DFT results

According to r²SCAN, TaSc2 (C2/m) has a reflectance at 450 nm of 56 %, a reflectance at 550 nm of 59 %, a reflectance at 633 nm of 58 % and a reflectance at 650 nm of 58 %.

According to r²SCAN, MgTiPd6 (P4/mmm) has a reflectance at 450 nm of 63 %, a reflectance at 550 nm of 66 %, a reflectance at 633 nm of 67 % and a reflectance at 650 nm of 66 %.

At the r²SCAN level, Ta2Mo2C3 (C2/m) shows a reflectance at 450 nm of 49 %, a reflectance at 550 nm of 54 %, a reflectance at 633 nm of 56 % and a reflectance at 650 nm of 56 %.

At the r²SCAN level, AlCoMn2 (P4mm) shows a reflectance at 450 nm of 49 %, a reflectance at 550 nm of 49 %, a reflectance at 633 nm of 48 % and a reflectance at 650 nm of 49 %.

According to r²SCAN, Pt6Mg5Y (P2/m) has a reflectance at 450 nm of 56 %, a reflectance at 550 nm of 63 %, a reflectance at 633 nm of 64 % and a reflectance at 650 nm of 64 %.

According to r²SCAN, LaRhIrGe2 (I-4m2) has a reflectance at 450 nm of 46 %, a reflectance at 550 nm of 44 %, a reflectance at 633 nm of 47 % and a reflectance at 650 nm of 47 %.

According to r²SCAN, Y4NSeS2 (P2/m) has a reflectance at 450 nm of 14 %, a reflectance at 550 nm of 49 %, a reflectance at 633 nm of 57 % and a reflectance at 650 nm of 58 %.

At the r²SCAN level, Ga3La2Ge (Pmm2) shows a reflectance at 450 nm of 43 %, a reflectance at 550 nm of 43 %, a reflectance at 633 nm of 55 % and a reflectance at 650 nm of 58 %.